Crystal, Case, Theory, Remark, Result
Co(CH2CHCH2)(CO)3(ads) → Co(CH2CHCH2)(CO)2(ads) + CO(ads) on the Si-terminated (111) surface of CoSi2 at a CH2CHCH2 precoverage of 6.1 nm⁻², cell cross-section 1.49 nm^2, harmonic transition-state theory on r2SCAN+rVV10//rev-vdW-DF2, "the same calculation in rev-vdW-DF2 missed its lab check on clean surfaces' barriers; the surface itself rearranges; a lower path may have been missed; may be too fast, as any rise to the separated fragments isn't counted", log10 kf(200 °C) in s⁻¹ -2.2; log10 kf(300 °C) in s⁻¹ 0.7; log10 kf(400 °C) in s⁻¹ 2.8; log10 of the unblocked reaction probability per gas-surface encounter at 300 °C (no blocking by the layer) -10.8
surface reaction SiH2Cl2_ad → SiHCl2_ad + H_ad on Si-terminated Mo3Si(110) in the presence of 7.4 coadsorbed Br per nm², cell cross-section 1.35 nm^2, r2SCAN+rVV10//rev-vdW-DF2, not checked against measurements; an adsorbed state may be short-lived, "surface reaction energy ΔE, each adsorbate in its own cell 0.95 eV"